Calculated properties

## InNiF6 (R-3)
r²SCAN results
remark: without LO-TO splitting
highest zone-center phonon frequency: 598 cm⁻¹

## Na2AlGaS4 (#82)
DFT-LDA results
bulk modulus: 39 GPa

## CoPdGe4 (R-3m), -3% biaxial strain in the (0001) plane
GGA-PBEsol results
volume: 15.9 Å³ per atom

## Ga6PAs4Sb (#156)
HSE results
theoretical smallest direct gap: 0.398 eV

## ZrTaSn2S8 (#12)
PET-MAD-S 1.6 (machine-learned potential) results
remark: without LO-TO splitting
highest zone-center phonon frequency: 356 cm⁻¹

## Rb2CdCl2Br2 (#139)
GGA-PBEsol results
shear modulus (Hill average): 7.74 GPa
Young's modulus (Hill average): 20.54 GPa
elastic constant C11: 39.85 GPa
elastic constant C12: 9.30 GPa
elastic constant C13: 11.19 GPa

## Pd2Au3In3 (P-62m)
GGA-PBEsol results
density of states within about 0.2 eV of the Fermi level: 0.228 states/eV per atom
shear modulus (Hill average): 43.54 GPa
Young's modulus (Hill average): 117.3 GPa
elastic constant C11: 206.4 GPa
elastic constant C12: 117.3 GPa
elastic constant C13: 100.7 GPa

## CsKSbH (#156)
rSCAN results
remark: doubtful: it includes the strain energy of another functional's geometry
formation energy: -0.37 eV per atom

## WMoS3Te (#156)
HSE06+D3(BJ) results
remark: without LO-TO splitting
highest zone-center phonon frequency: 489 cm⁻¹

## Mg2CdZnTe4 (#38)
HSE results
theoretical smallest direct gap: 2.270 eV

## Mg5S4Se (#160)
r²SCAN results
theoretical smallest direct gap: 3.420 eV

## Sn2OFBr (#67), +1.8% shear strain between [010] and [001]
r²SCAN results
mean distance to the nearest neighbour: 2.417 Å
shortest distance from Sn to its first shell of neighbours: 2.235 Å
longest distance from Sn to its first shell of neighbours: 2.645 Å

## TaV2N3 (#123), on the lattice of TaNb2N3
MS1 results
density of states within about 0.2 eV of the Fermi level: 0.461 states/eV per atom
spin polarisation near the Fermi level: 12.02 %
largest spin moment on one atom: 1.439 μB

## C54-TiSi2, +1.2% uniaxial strain along [100]
DFT-LDA results
density of states within about 0.2 eV of the Fermi level: 0.373 states/eV per atom

## SrIrCoB2 (I-4m2)
HSE12s results
volume: 15.2 Å³ per atom

## RhB (#109)
HSE results
density of states within about 0.2 eV of the Fermi level: 0.202 states/eV per atom
mean Fermi velocity: 4.651 10⁵ m/s

## HgO (R3m)
vdW-DF2 results
remark: doubtful: it relaxed to a cell whose proportions differ from the given one's by over 8%
theoretical band gap: 0.00 eV
experiment: HgO (Pnma): band gap 2.2 eV

## FrOsF6 (#148)
GGA-PBEsol results
formation energy: -2.16 eV per atom

## In4Al2As3Sb3 (#156)
PET-MAD-S 1.6 (machine-learned potential) results
bulk modulus: 52 GPa

## Ag2HgGeS3Se (#8)
r²SCAN results
remark: without LO-TO splitting
highest zone-center phonon frequency: 367 cm⁻¹

## orthorhombic KNbO3, -1.2% biaxial strain in the (001) plane
WC results
energy relative to the unstrained cell: 4.245 meV/atom
mean in-plane stress, positive in tension: -4.420 GPa

## VZn3Cu2 (#123)
GGA-PBEsol results
formation energy: -0.08 eV per atom

## Ga2PBi (#156)
r²SCAN results
density: 6.117 g/cm³
mean distance to the nearest neighbour: 2.468 Å
lattice constant a: 4.150 Å
lattice constant c: 6.905 Å
mean distance from the Bi site to its 4 nearest neighbours: 2.669 Å

## Sc3Te2Se (#164), -4.5% uniaxial strain along [0001], other dimensions held
GGA-PBEsol results
remark: without LO-TO splitting
highest zone-center phonon frequency: 263 cm⁻¹